First-principles data

Calculations on Cd diffusing by the vacancy mechanism in RuSi (Pm-3m) (on the Ru sublattice, in a pair with one Ru vacancy) with optB86b-vdW on r2SCAN geometries (remark: not checked against measurements; may not be converged with the cell's size) yield an impurity–vacancy binding energy (positive if attractive) of 0.29 eV.